{"compound": "SrBi2O6", "space_group": "P-31m, no. 162", "system": "aluminum dopant on a bismuth site, 1 of 6 replaced", "method": "TASK", "net spin magnetic moment per cell [Bohr magnetons]": 2.001, "highest spin magnetic moment among all atomic sites [Bohr magnetons]": 0.310}
{"compound": "Mg2Cd4ZnSe7", "space_group": "R3m, no. 160", "method": "AM05", "calculated largest energy gap near the Fermi level [eV]": 1.046, "calculated occupied-unoccupied gap [eV]": 1.046}